Simulation summary

HSE06 on r²SCAN geometries predicts that an O atom (bonded to 2 In and 2 Zn; 3.85 Å from the defect) at interstitial H (charge -1; as H on metal; nearest metals Ga at 1.6 Å, In at 2.9 Å, Zn at 2.9 Å, In at 3.1 Å and Zn at 3.1 Å) in low-density a-InGaZnO4 (ρ = 4.75 g/cm³) (remark: such values missed their lab check; a learned potential made the glass; the structure isn't a minimum in HSE06; usually not the lowest form at this charge; includes a lasting rearrangement of the glass) has a ¹⁷O NMR quadrupolar coupling parameter C_Q of -3.05 MHz.
RPBE//r²SCAN+rVV10 gives the etch step (*O)3Si(OH) + HCl(g) → (*O)2SiCl(OH) + *OH (HCl breaking the Si-O back bond) on amorphous SiO2 with 4.1 OH per nm² (at a site where one Si atom starts bonded to O at 1.59, O at 1.61, O at 1.64, O at 1.65 Å, 1.45 nm² cell) (remark: not checked against measurements; one patch of a glass that a learned potential made; one site of one small amorphous model; the surface is metastable, as it has a lower form) an adsorption energy before reaction (negative if bound) of -0.17 eV, a reaction energy from the separated reactants to the product of 1.02 eV and a reaction energy from the separated reactants to the product, at the best site found of -0.72 eV.